Calculated properties

Compound	Space group	System	Functional	Remark	Result
the aqueous conversion of [CeBr(H2O)8]³⁺ (tricapped trigonal prismatic, singlet) to [CeBr(H2O)7]³⁺ (square antiprismatic, singlet)	-	balanced by liquid water	r²SCAN-D4/SMD//B3LYP-D4 with no outer waters	not checked against measurements	ΔG°(25 °C) 3.4 kJ/mol
amorphous InGaZnO4 with 6.9 OH per nm²	-	band of the Ga-O stretch of OH bonded to Ga and Mo (one mode per cell) at the reacting site before the step O-MoO2Cl* + H2O → O-MoO2(OH)* + HCl (earlier: MoO2Cl2 binds at O-H and loses Cl as HCl), 1.2 nm² cell	PBEsol	one small patch, and a learned potential made the glass	mean bond length ⟨r⟩ of the stretching bonds 1.856 angstrom
atomic H adsorbed on Ru/Si-terminated CsCl-type RuSi(110) precovered with 16.5 Ru per nm²	-	0.97 nm² cell	r²SCAN+rVV10//rev-vdW-DF2	the same calculation in rev-vdW-DF2 missed its lab check on clean surfaces; the program warned about an electronic state	formation energy relative to H2(g) -1.09 eV; change in adsorption energy relative to the clean surface (positive = weaker binding) -0.81 eV
cubic ZrC	Fm-3m	Ti impurity, rich limits set by the pure elements or spontaneous vacancies, ignoring other compounds	optB86b-vdW on r²SCAN geometries	the same calculation in r2SCAN missed its lab check; this route is in doubt	activation energy for Zr-vacancy-mediated diffusion at equilibrium under Zr-rich conditions, referenced to the most stable site 12.17 eV; activation energy for Zr-vacancy-mediated diffusion at equilibrium under C-rich conditions, referenced to the most stable site 10.98 eV
pristine (110) surface of rutile GeO2	-	ordered monolayer of the thiol C10H5F17S (R-SH → RS* + H*, R = 1H,1H,2H,2H-perfluorodecyl, H* on a surface anion), 2.24 molecules per nm², 2 per cell	rev-vdW-DF2	this kind of calculation missed its lab check; sensitive to the slab's thickness; such changes were mostly too negative	coating-induced work function change Δφ from the vacuum level shift under flat-band conditions -0.80 eV
Mo3Si	Pm-3n	P trapped at a vacancy of Si, P next to 12 Mo, including the vacancy's formation, P taken from P2 gas, removed Si referred to the pure element	r2SCAN	not checked against measurements	solution energy without ZPE correction -0.37 eV; dissolution energy including zero-point vibrational energy -0.35 eV
clean Au(111)	-	ordered monolayer of the carboxylic acid C13H10O2 (R-COOH → RCOO* + ½ H2, R = biphenyl-4-yl), 3.92 molecules per nm², 2 per cell	optB88-vdW on rev-vdW-DF2 geometries	not checked against measurements; without the herringbone reconstruction	reaction energy per molecule relative to the uncoated surface and gas-phase molecules (negative = favorable) -0.60 eV
α-cristobalite SiO2(101) (4.9 F/nm²) with 3.7 HF/nm² added	-	recoil ejection of OSiF2(OH) from the surface, kick along the outward normal to the group OSiF2(OH) as a whole, which has 1 O-Si bond to the surface and whose O lies 2.60 Å below the highest atom, 1.63 nm² cell at 0 K	r2SCAN	on a coarse k-mesh that may miss the band edges	calculated Eg (slab, before recoil) 6.81 eV
ZrO2:(Sr,Nb) in the polar Pca2₁ phase, on 3.12% and 6.25% of cation sites respectively	-	stress-free, one quasi-random Zr29Nb2SrO64 cell	r2SCAN	-	mean static relative permittivity at constant strain 27.4; static dielectric tensor component ε11 at fixed strain, with 1 along the long axis a 23.0; low-frequency dielectric constant along [010], clamped cell 30.1; εc at fixed strain (static, polar axis) 29.1
H-covered Si(001)-2×1, strained by +1.5% in its plane	-	neutral Te atom on Si's site, 2.44 nm² cell	HSE06-D3(BJ)//r²SCAN+rVV10	r2SCAN+rVV10 missed its lab check; its electronic state is in doubt	ΔE_seg(9→1), site H lost to the gas phase as ½ H2, negative = favourable -1.54 eV
hydroxylated (001) face of monoclinic-phase ZrO2 bearing 7.5 bridging OH groups per square nanometer	-	surface O atom (bonded to H and 2 Zr, and to Hf of the adsorbate; level with the adsorbate-free surface's top heavy atom) beside the adsorbed product of the step O-H* + Hf(NMe2)4 → O-Hf(NMe2)3* + HNMe2, coverage 0.93 per nm²	r²SCAN on r²SCAN+rVV10 geometries	the product may have lower forms	Q_Bader of O (ground state) -1.34 e; O Bader charge (core-hole state, incl. hole charge) -0.85 e
cleavage of the Si–N bond of the silicon nitride cluster model Si(NH2)2(OH)-NHSiH3 by HF in aqueous solution	-	1 further explicit water, etchant at 1 mol/L, associative path	PBE0-D3(BJ)/SMD//B3LYP-D4	this method missed its lab check; probably overstates the barrier, as another protonated group would leave first; ωB97M-V's Si-N barriers are far below those from measured etch rates	activation free energy at 25 °C (largest rise from the reactants or any earlier minimum) 68.6 kJ/mol; log10 of the Eyring rate constant per bond (s⁻¹) at 25 °C and 1 M etchant 0.8
tetragonal MoSi2	I4/mmm	boron trapped by the silicon vacancy, B next to 5 Si and 5 Mo	RPBE on rescaled r²SCAN geometries	not checked against measurements	binding energy of interstitial boron to the vacancy excluding ZPE (positive for attraction) 2.62 eV; trapping energy of interstitial boron at the vacancy (positive if trapping is favourable, including r2SCAN zero-point energy) 2.68 eV
the gas-phase oxidative addition Ir(Me-amd)(CO)2 + Si2H6 → Ir(Me-amd)(SiH3)2(CO)2	-	Me-amd: N,N'-dimethylacetamidinate	ωB97X-D3(BJ)	-	r(Si···Si) in the product, broken bond 3.14 angstrom; MBO(Si···Si) in the product, broken bond 0.13; equilibrium Ir-Si distance of the shorter new bond in the product 2.37 angstrom; shorter new Ir-Si bond in the product, Mayer bond order 0.87; iridium–silicon separation, longer new bond in the product 2.39 angstrom; iridium–silicon Mayer bond order, longer new bond in the product 0.79
non-crystalline In-Ga oxide of metal composition In:Ga = 1:1	-	O atom (bonded to 3 In and 1 Ga; to 2 In and 1 Ga without the defect; 2.39 Å from the defect) at interstitial H (charge -1; as H on metal; nearest metals Ga at 1.8 Å, In at 2.1 Å, In at 2.3 Å, In at 3.0 Å and Ga at 3.3 Å)	HSE06 on r²SCAN geometries	such values missed their lab check; a learned potential made the glass; usually not the lowest form at this charge	C_Q(¹⁷O) 2.38 MHz
an extra Zn atom in amorphous SiOCN with 11% H	-	charge 0, mean over cells	r2SCAN	the glass is a bond-switching model	Bader charge of Zn at the start of migration 0.82 e; net spin moment at the start of migration 0.0 μ_B; NN distance of Zn (initial state, IS, of the migration path) 1.65 angstrom; E_strain of the glass (initial state of migration) 4.33 eV